{"formula": "Al3NiRh2", "sg": "P4/mmm", "xc": "OFR2", "remark": "doubtful: it includes the strain energy of another functional's geometry", "enthalpy of formation [eV per atom]": -0.92}